{"compound": "monoclinic HfO2 (-111) surface after fluorination (18.3 × 10¹⁴ F atoms/cm²)", "system": "surface Hf atom (bonded to 3 O and 4 F, and to S of the adsorbate; 2.1 Å below the adsorbate-free surface's top heavy atom) beside intact adsorbed H2S, 0.76 nm⁻² coverage", "method": "r2SCAN on r2SCAN+rVV10 geometries", "remark": "the surface is metastable, as it has a lower form; a bond of the surface opens", "net Bader charge of the hafnium atom in the ground state [e]": 2.69, "Bader charge of Hf with the core hole (hole charge included) [e]": 2.82}
{"compound": "α-quartz SiO2", "space_group": "P3221", "system": "Ag on Si's site, net spin 1 μB at charge 0 and 0 μB at charge -1", "method": "r²SCAN", "mass-weighted lattice relaxation ΔQ between the 0 and -1 charge states [amu^½ Å]": 6.83, "ΔR_max between charge states 0 and -1 [Å]": 0.50}
{"compound": "silicon (100) surface in the 2×1 reconstruction with one hydrogen atom at each end of every dimer", "system": "etch step (*Si)2(*SiH)SiI + HI(g) → (*Si)(*SiH)SiI2 + *SiH (HI breaking the Si-Si back bond), A_cell = 1.18 nm²", "method": "r2SCAN+rVV10", "change Δp in the outward component of the cell's electric dipole moment from the starting surface to the activated complex [e Å]": -0.38, "Hirshfeld (stockholder) charge of the reacting iodine atom in the activated complex [e]": -0.16, "Hirshfeld (stockholder) charge of the reacting hydrogen atom in the activated complex [e]": -0.04, "change in outward dipole moment per cell from the initial surface to the adsorbed products [e Å]": -0.26}
{"compound": "amorphous indium gallium zinc oxide with an atomic ratio of In:Ga:Zn = 2:3:1", "system": "random O atom, free of defects", "method": "r2SCAN with half a core hole", "remark": "such values missed their lab check; a learned potential made the glass", "mean of 64 site-resolved O K-edge NEXAFS onsets (threshold of 0.25 Mb, spectra broadened by 1 eV and calibrated to the experimental peak of ZnO) [eV]": 532.25, "min E_onset of the O K edge (64 sites, σ_abs = 0.25 Mb, broadening 1 eV, aligned to exp. ZnO peak) [eV]": 530.44, "upper end of the range of oxygen K-edge onsets across 64 sites (defined at 0.25 Mb, 1 eV spectral broadening, energy axis calibrated with the measured ZnO peak) [eV]": 533.61, "site-to-site variation in the oxygen K-edge onset (1σ, 64 sites) [eV]": 0.57, "photon energy at which the O K-edge cross-section first reaches 0.25 Mb, averaged over the 7 sites bonded to 2 Ga and 1 Zn (1 eV broadening, calibrated to the measured ZnO peak) [eV]": 532.59, "photon energy at which the O K-edge cross-section first reaches 0.25 Mb, averaged over the 3 sites bonded to 2 Ga and 2 Zn (1 eV broadening, calibrated to the measured ZnO peak) [eV]": 532.85}
{"compound": "amorphous indium gallium zinc oxide with an atomic ratio of In:Ga:Zn = 1:3:6", "system": "O atom (bonded to 1 In, 1 Ga and 1 Zn; 2.95 Å from the defect) at an O vacancy (charge 0; the missing O was bonded to 1 Ga and 3 Zn; nearest metals Zn at 1.5 Å, Ga at 1.6 Å, Zn at 2.0 Å, Zn at 2.7 Å and Zn at 3.5 Å)", "method": "r²SCAN", "remark": "not checked against measurements; a learned potential made the glass; with the core hole its sign may differ", "ΔEB(O 1s, initial state) with respect to the pristine-film O average [eV]": -0.48, "O 1s BE shift (initial state only, same atom, defective minus pristine) [eV]": -0.16}
{"compound": "amorphous Ga-Zn oxide (Ga:Zn = 1:1)", "system": "O atom (bonded to 1 Ga and 3 Zn; 3.98 Å from the defect) at interstitial H (charge -1; as a hydroxyl; nearest metals Zn at 2.5 Å, Zn at 2.6 Å, Zn at 3.0 Å, Ga at 3.0 Å and Zn at 3.2 Å)", "method": "HSE06 on r2SCAN geometries", "remark": "such values missed their lab check; a learned potential made the glass; metals trap two of the electrons", "C_Q (e²qQ/h) of ¹⁷O [MHz]": 2.47}
{"compound": "the reaction Mo(EtCp)* + O* → Mo* + cyclo[C(CH2CH3)(O)CHCHCHCH]* on Mo(110)", "method": "harmonic transition-state theory on RPBE//rev-vdW-DF2", "remark": "an adsorbate's ring lies on the surface, and has nearly left its metal; a lower path, on which other bonds change too, may exist", "lg(kf/s⁻¹) at 200 °C, site-normalised, unit coverages": -14.2, "lg(kf/s⁻¹) at 300 °C, site-normalised, unit coverages": -9.3, "lg(kf/s⁻¹) at 400 °C, site-normalised, unit coverages": -5.9}
{"compound": "one adsorbed Mn atom on an Pd(100) substrate", "method": "RPBE", "remark": "the same calculation in r2SCAN+rVV10 missed its lab check on barriers; the slab's magnetism may be an artefact", "adatom migration barrier for hopping in the most favourable direction [eV]": 0.729, "activation barrier for atomic exchange between the adatom and the surface layer [eV]": 0.631}
{"compound": "TaSi2", "space_group": "P6222", "system": "free-standing 1.75 nm thick (0001) film, 8 atomic layers, 300 K, current along [11-20]", "method": "PBEsol + non-self-consistent spin-orbit coupling on rescaled r2SCAN geometries", "remark": "not checked against measurements", "ballistic conductance per unit width [G₀/nm]": 10.5, "G_ballistic/A [×10¹⁵ S/m²]": 0.466, "ballistic conductance per area normalized to the bulk value": 1.25, "CRTA conductivity divided by the bulk value at identical τ": 0.883}
{"compound": "gaseous CoCp(CO)(thf)", "system": "name: carbonyl(cyclopentadienyl)(tetrahydrofuran)cobalt", "method": "ωB97M-V//ωB97X-D3(BJ)", "remark": "the singlet is spin-contaminated, so the true gap may differ much; a ground state's spin is unsure", "E(singlet) − E(triplet) [eV]": 0.34}
{"compound": "Co(Me-amd)2 adsorbed on Co/Si-terminated CoSi(100) precovered with 14.1 Si per nm²", "system": "1.56 nm² cell, Me-amd: N,N'-dimethylacetamidinate", "method": "RPBE//rev-vdW-DF2", "remark": "the same calculation in rev-vdW-DF2 missed its lab check on clean surfaces; the surface itself rearranges", "adsorbate binding energy (negative = attractive) [eV]": -2.18}
{"compound": "thermal ALD, NiCp2/N2O, Ni on Ni(111)", "system": "doses: 10 Pa for 2 s then 100 Pa for 10 s, with 5 s purges", "method": "a mean-field microkinetic model on r2SCAN+rVV10//rev-vdW-DF2 (worse than guessing on published processes)", "remark": "this model missed its lab check; the model has no sink for the precursor's carbon, so any that stays limits growth; no sign that the precursor is stable", "highest temperature of the ALD window, scanned from 50 to 400 °C [°C]": 400}
{"compound": "Si-C bond-breaking step in wet etching of low-k SiCOH (modeled by the Si(OSiH3)2(OH)-CH3 cluster) by aqueous NH2O⁻", "system": "1 M etchant, 3 more waters treated explicitly, associative channel", "method": "r2SCAN-D4/SMD//B3LYP-D4", "remark": "this method missed its lab check; B3LYP-D4 and ωB97M-V disagree, so the saddle may be misplaced", "Gibbs free energy barrier at 25 °C (largest rise from the reactants or any preceding minimum) [kJ mol⁻¹]": 137.3, "decadic logarithm of the Eyring–Polanyi rate per bond in s⁻¹ at 25 °C with etchant at 1 mol dm⁻³": -11.3}
{"compound": "amorphous indium-zinc oxide (1:3 In:Zn)", "system": "O atom (bonded to 3 Zn; 3.12 Å from the defect) at interstitial H (charge -1; as a hydroxyl; nearest metals In at 2.5 Å, Zn at 2.5 Å, Zn at 2.6 Å, Zn at 2.6 Å and Zn at 2.7 Å)", "method": "r²SCAN", "remark": "such values missed their lab check; a learned potential made the glass; it may ionize in a larger cell; metals trap two of the electrons, and in HSE06 such forms are almost never as stable as charge +1; includes a lasting rearrangement of the glass", "C_Q (e²qQ/h) of ¹⁷O [MHz]": 3.58, "η (EFG)": 0.49}
{"compound": "reaction Ge(OH)F2-GeH3 + OH⁻ (Ge-Ge cleavage, aqueous, Ge cluster model)", "system": "1 M etchant, 3 more waters treated explicitly, associative channel", "method": "PBE0-D3(BJ)/SMD//B3LYP-D4", "remark": "this method missed its lab check; the change with temperature is unreliable; ωB97M-V's barriers for Ge and SiGe are far above those from measured etch rates", "decadic logarithm of the Eyring–Polanyi rate per bond in s⁻¹ at 80 °C with etchant at 1 mol dm⁻³": -5.0}
{"compound": "O vacancy near the interface of orthorhombic HfO2(100) on amorphous SiO2", "system": "at a depth of 4.4 Å in amorphous SiO2 from interface 1, 2-fold coordinated by Si", "method": "HSE", "remark": "one site in one model", "net spin magnetic moment in charge state +1 [μ_B]": 1, "shortest Si–Si internuclear distance across the vacancy with defect charge q = +1 [Å]": 4.68, "Hirshfeld spin on the main spin-bearing atom, Si, q = +1 [μ_B]": 0.63}
{"compound": "amorphous In-Ga oxide (In:Ga = 1:5)", "system": "Ga atom (neighbours O at 1.81, 1.87 and 1.88 Å; H at 1.62 Å; nearest metal Ga at 3.09 Å; 1.62 Å from the defect) at an O vacancy holding two H (charge +2; as one H on metal and a hydroxyl; the missing O was bonded to 1 In and 2 Ga; nearest metals Ga at 1.8 Å, Ga at 1.9 Å, In at 2.5 Å, Ga at 3.2 Å and Ga at 3.6 Å)", "method": "HSE06 ΔSCF on r2SCAN geometries", "remark": "not checked against measurements; a learned potential made the glass; without the cell's charged background, about 0.2 eV higher per unit of positive charge", "Ga 2p XPS binding energy shift vs. the mean over Ga atoms in the defect-free film [eV]": 0.58}
{"compound": "corundum (Al2O3)", "system": "(Zr_{Al} + C_{Al}) complex, charge +1, spin 1/2, about C3 symmetry, nucleus: Al with 6 O at 1.82 to 2.14 Å, 3.19 Å from the atom with the most spin, mean of 3 alike", "method": "DD-PBE0 on HSE06 geometries", "remark": "this charge is never the stable one; the isotropic part lacks core polarization", "²⁷Al isotropic hyperfine coupling constant [MHz]": 10.9, "²⁷Al anisotropic hyperfine constant b (A∥ = a + 2b) [MHz]": 1.32}
{"compound": "monoclinic Ga2O3", "system": "(V_{O} + Ca_{Ga}) complex, Ga site with 4 O neighbours at a mean 1.84 Å and O site with 3 Ga neighbours at a mean 1.91 Å, magnetic moment 1 μ_B at q = +2 and 0 μ_B at q = +1, metastable configuration at q = +1", "method": "r²SCAN", "remark": "one charge would lose its carrier to a band; the host also self-traps holes; from an extrapolated curve; such barriers missed their lab check, and real ones can be far lower", "hole capture barrier Eb (classical, CCD, initial charge state q = +1) [eV]": 0.34, "ΔEb for h⁺ capture (Marcus), initial charge state +1 [eV]": 0.35}
{"compound": "cubic diamond (C)", "system": "point defect Pt_{C}, charge +1, spin 1/2, about C3v symmetry, nucleus: Pt with 7 C at 1.86 to 2.52 Å, part of the defect, 1.86 Å from the atom with the most spin", "method": "r2SCAN on HSE06 geometries", "Voronoi spin population of the atom [electrons]": 0.225}
{"compound": "amorphous In-Ga-Zn oxide (In:Ga:Zn = 10:1:1)", "system": "O atom (bonded to 4 In at 2.10 to 2.32 Å), defect-free, quenched sample 6", "method": "r2SCAN with semicore states", "remark": "such values missed their lab check; a learned potential made the glass", "C_Q (e²qQ/h) of ¹⁷O [MHz]": -2.27}
{"compound": "outward diffusion of O at the Al-terminated θ-CuAl2(001) surface", "system": "the most weakly bound atom of an adsorbed layer of 9.6 O atoms/nm² (7 per cell), with the others left on the surface, from its most stable site 2.15 to 5 Å deep to that up to 2.15 Å deep", "method": "BEEF-vdW on rescaled rev-vdW-DF2 geometries", "remark": "not checked against measurements; the layer reconstructs the surface, and other reconstructions may be lower; a whole plane shifted sideways, so it may depend on the slab's size; a lower minimum on the inner side makes the barrier from there higher; not the effective barrier, as the route passes a lower minimum that would trap the atom", "transition-state energy relative to the initial state, excluding zero-point energy [eV]": 0.56}
{"compound": "the gas-phase dissociative ionization e⁻ + BCl2(hfac) → BCl2 + hfac⁺ (rearranged) + 2 e⁻", "system": "hfac: hexafluoroacetylacetonato", "method": "PBE0-D3(BJ)//ωB97X-D3(BJ)", "remark": "not checked against measurements", "Eth (thermochemical, 0 K) [eV]": 15.44}
{"compound": "reaction Ti(N(CH3)2)2Cl2* → Ti(N(CH3)2)2Cl* + Cl* on Al-terminated Al3Ti(110) precovered with 2.9 CH3CH(CH2)CH3 per nm²", "system": "slab cell with a surface area of 1.4 nm²", "method": "rev-vdW-DF2", "remark": "this method missed its lab check on clean surfaces' barriers; the layer rearranges into a higher form than its reference, and a lower one may exist; the barrier may be too high, as the path starts above the reactants' lowest state; the search may have missed a lower arrangement of the layer", "activation energy from the adsorbed reactant [eV]": 0.71}